r²SCAN gives a neutral C interstitial in Nb5Mo3 in P4/mmm (32-atom cell) an electronic DOS in a window of about ±0.4 eV centered on the Fermi energy of 0.779 states/eV per atom.